Calculated properties

r2SCAN+rVV10 on rescaled r2SCAN geometries gives interstitial N (N$_{\mathrm{i}}$) in pentatitanium trisilicide (Ti$_{5}$Si$_{3}$) [P6$_{3}$/mcm] (under 1 bar of N2, if no compound forms) (remark: not checked against measurements; beyond the dilute limit, so only a formal value) a log10 of the nitrogen solubility (atoms per host atom) at 100 °C of 49.8, a log10 of the nitrogen solubility (atoms per host atom) at 400 °C of 25.3 and a log10 of the nitrogen solubility (atoms per host atom) at 800 °C of 14.0.